formula	space group	method	incompressibility [GPa]
orthorhombic Al₂Ga₂PSb₃	Amm2	DFT (PBEsol)	58
trigonal C₂GaV	P3m1	DFT (PBEsol)	143